Calculated properties

compound, symmetry, system, functional, WF [eV]
Ag3GaAl2, "Pmmn, orthorhombic", "(010) surface plane, 8.7 Å thick", r2SCAN, 4.27